[r2SCAN+rVV10] ZrNbCo4Sn2 (space group #123): calculated bandgap energy = 0.00 eV
[DFT (r2SCAN)] Fe2TiAl (space group Fm-3m), (331) surface: surface formation energy = 2.25 J/m^2